DFT results

A F-for-O substitution in Ga4SnO7 [Pmn2_1] was studied in the study of a defect in HSE06 (with r2SCAN's lattice and size correction), where its HSE06 defect acceptor level above the VBM equals 2.77 eV, its ionisation energy of the defect's deepest level with respect to the nearer band edge (HSE06) equals 1.21 eV and its EC − ED of the dopant (HSE06) equals 1.21 eV.

Within r2SCAN+rVV10, Na2NbSe2 [R3m] is found to have a theoretical density of 4.22 g cm⁻³, an energy above the convex hull of competing phases of 220 meV atom⁻¹, an E_coh of 3.81 eV atom⁻¹ and a total DOS at the Fermi energy of 0.13 per eV per atom.

Rh3In5Te2 [I-43m] was studied in PBEsol, where its net spin moment equals 0.00 μ_B/atom.

CaNi8Zn14 [C2/m] was studied in r²SCAN, where its cell volume per atom equals 13.8 Å³ per atom.

Cs8As2Se7 [P-1] was studied in r2SCAN+rVV10, where its shear modulus G equals 5 GPa and its Young's modulus equals 13 GPa.

Within G0W0@r2SCAN, BiSiAsO5 [P-1] is found to have a computed Eg,dir − Eg (G0W0, no excitonic effects) of 0.03 eV.

Within HSE06, ZnBeF4 [P3_121] is found to have a computed minimum direct energy gap of 8.07 eV.

Na2USiO6 [P-1] was studied in r²SCAN, where its net spin moment equals 0.00 μ_B/atom.

Within r²SCAN, MnPd2Zn [I4/mmm] is found to have a cell volume per atom of 14.3 Å³ per atom.

Within r²SCAN, an O interstitial in Sr3WO6 [Cc] is found to have an interstitial oxygen binding energy of 0.18 eV, a ΔV_rel(O_i) of 11.1 Å³ and a total magnetic moment of the cell with one extra O atom relative to the pristine cell of 0.00 μB.

Mg3ZnS4 [I-42m] was studied in HSEsol, where its net spin moment equals 0.00 μ_B/atom.

TiClF3 [I4_1/a] was studied in a learned potential, on a structure that the potential relaxed and DFT didn't, where its volume after relaxation with a machine-learning interatomic potential instead of DFT equals 20.51 Å³ per atom, its MLIP formation energy (MLIP-relaxed structure, no DFT relaxation) equals -3.001 eV atom⁻¹ and its MLIP energy above competing phases (MLIP-relaxed structure, no DFT relaxation) equals 33 meV atom⁻¹.

CsAlWSi2N5 [P1] was studied in r2SCAN+rVV10, where its theoretical density equals 3.65 g cm⁻³, its energy above the convex hull of competing phases equals 50 meV atom⁻¹, its E_coh equals 5.76 eV atom⁻¹ and its total DOS at the Fermi energy equals 0.16 per eV per atom.

a BaSrScGaSnO3(100) slab [P4/nmm] was studied in PBEsol, where its surface formation energy equals 0.73 J/m^2.

Within DD-r2SCANH with spin-orbit coupling, RaAg2SnS4 [I222] is found to have a computed energy band gap of 1.98 eV.

Within r2SCAN+rVV10, CsAlI4 [Pnma] is found to have a formation energy per atom of -1.16 eV atom⁻¹.